Simulation summary

Crystal	Symmetry	Method	Principal EFG component V_zz at the Zn site [×10²¹ V/m²]	EFG asymmetry parameter η at the Zn site	Absolute value of the nuclear quadrupole coupling constant of zinc [MHz]	Highest NQR transition frequency for Zn [MHz]	Principal EFG component V_zz at the Sn site [×10²¹ V/m²]	EFG asymmetry parameter η at the Sn site
orthorhombic Ti3Zn2Sn	No. 65	r²SCAN	-6.26	0.06	18.5	5.53	-13.0	0.26